interstitial oxygen near the interface between amorphous ZrO2 and the underlying amorphous SiO2, depth 0.4 Å in amorphous ZrO2 measured from interface 1, bonds to 1 O and 1 Zr in the +2 charge state and to 1 Si and 1 Zr in the -2 state by TASK (remark: one site in one model; a metastable level in HSE06; the glass itself may hold the carrier; includes a wider rearrangement of the stack; not converged with the cell's size; the same calculation in HSE06 missed its lab check) -> Fermi level above the amorphous ZrO2 VBM at which charge states +1 and -2 have equal formation energy 0.74 eV, Fermi level above the amorphous ZrO2 VBM at which charge states 0 and -1 have equal formation energy 0.83 eV, Fermi level above the amorphous ZrO2 VBM at which charge states -1 and -2 have equal formation energy 0.50 eV
interstitial oxygen near the interface between amorphous ZrO2 and the underlying amorphous Al2O3, a-Al2O3 side, 4.9 Å from interface 1, nearest neighbors 2 Al and 1 O (q = +2), 4 Al (q = -2) by hybrid DFT (HSE06) (remark: one site in one model; the glass itself may hold the carrier; not converged with the cell's size; this method missed its lab check) -> Fermi level above the amorphous ZrO2 VBM at which charge states +2 and +1 have equal formation energy 0.21 eV, energy from the +2/+1 transition level up to the amorphous ZrO2 CBM 4.85 eV, Fermi level above the amorphous Al2O3 VBM at which charge states +2 and +1 have equal formation energy 0.09 eV, energy from the +2/+1 transition level up to the amorphous Al2O3 CBM 5.35 eV